near-interfacial H_i defect in an a-Al₂O₃/a-SiO₂ stack, depth of 1.5 Å in amorphous SiO₂ from interface 2, 1 O neighbor(s) in charge state +1, 1 Al neighbor(s) in charge state -1
functional: DFT (r2SCAN)
remark: one site in one model; shallow levels aren't counted
stable charge state at the VBM of amorphous Al₂O₃: 1 e
defect charge state with the Fermi level at the conduction band edge of amorphous Al₂O₃: -1 e